Computed values

With HISS, we obtain for an Ag_Cu center in Ti2CuTe4 (I41/amd) (1 out of 4) (remark: doubtful: the cells may be in different spin or electronic states, so their differences needn't come from the stated change) a cell spin magnetic moment of 4.773 μB and a largest local magnetic moment (spin contribution) of 0.972 μB.
With r2SCAN, we obtain for the (100) Al2ZnW surface (I-4m2) (d_slab = 3.7 Å) an average nearest-neighbor distance of 2.554 Å, a vertical distance between the film's topmost and bottommost nuclei of 2.210 Å and a closest atom–atom distance of 2.521 Å.
Calculations on a (010) film of Ba4Ag2N (about 12 Å thick (on the ordered crystal's own axes), with Sr for the outermost Ba) with r2SCAN yield an electronic DOS in a window of about ±0.2 eV centered on the Fermi energy of 0.794 states/eV per atom.
With HSE06, we obtain for InPtY2 (P4/mmm) (remark: doubtful: it includes the strain energy of another functional's geometry) a formation energy from the elements of -0.98 eV atom⁻¹.